DFT results

r2SCAN gives VFeSr<sub>2</sub>O<sub>6</sub> (space group P4/mmm) a density of electronic states g(E) within roughly 0.2 eV on either side of the Fermi level of 0.206 states/eV per atom, a spin polarization near E<sub>F</sub> of -14.45 % and a maximum local spin moment of 3.516 μ_B.
LAK gives Ge<sub>2</sub>SiC (space group P3m1) (at 16 GPa) (remark: doubtful) a density of electronic states g(E) within roughly 0.2 eV on either side of the Fermi level of 0.234 states/eV per atom.